crystal  symmetry  case  theory  remark  result
Ti2NbTaSi4  Pmmm  neutral tantalum vacancy (V_{Ta}), 32-atom cell, from the pure elements  PBE  -  defect formation energy 1.5 eV
SnPbSSe  P3m1  (11-20) slab, 6.1 Å film  PET-OMat-S (machine-learned potential)  -  surface energy 0.3 J/m²
CaF2-type nickel disilicide  -  neutral silicon on the nickel site (Si_{Ni}), 24-atom cell, Si-rich  LDA  doubtful: it includes the strain energy of another functional's geometry  defect formation energy 1.4 eV
InGaNAs  P3m1  -  PBEsol  -  lattice constant a 3.746 Å; lattice constant c 6.188 Å
Sc2CuS3Se  P-6m2  bromine at the selenium position (Br_{Se}), 1 in 4  PBE+D3(BJ)  -  density of states within about 0.4 eV of the Fermi level 0.417 states/eV per atom; spin polarisation near the Fermi level -5.56 %; net spin moment of the cell 0.420 μB; largest spin moment on one atom 0.051 μB
VNbO4  Imm2  (100) slab, 8.0 Å film  optB88-vdW  -  largest spin moment on one atom 1.747 μB
Mg2ZnPAs  P3m1  neutral phosphorus vacancy (V_{P}), 30-atom cell  PBE  -  mean outward shift of the defect site's first shell of neighbours -0.015 Å; largest shift of a host atom 0.315 Å
Ge9Si5  Cm  phosphorus at the silicon position (P_{Si}) (site 2 of 5), 1 in 15  PBE  doubtful  computed gap between filled and empty levels 0.000 eV